First-principles data

In5La6Sn (#65)
functional: r²SCAN
La–In nearest-neighbor distance: 3.38 Å
La–Sn nearest-neighbor distance: 3.40 Å

jarandolite B3CaH3O7
functional: r²SCAN
H–O nearest-neighbor distance: 0.97 Å
B–O nearest-neighbor distance: 1.36 Å
Ca–O nearest-neighbor distance: 2.37 Å

IrK2La2O7 (#167)
functional: r²SCAN
Ir–O nearest-neighbor distance: 1.93 Å
La–O nearest-neighbor distance: 2.25 Å
K–O nearest-neighbor distance: 2.68 Å

BaCa5Sr6 (#12)
functional: r²SCAN
Sr–Ca nearest-neighbor distance: 4.11 Å
distance between nearest calcium atoms: 4.17 Å
Ba–Ca nearest-neighbor distance: 4.18 Å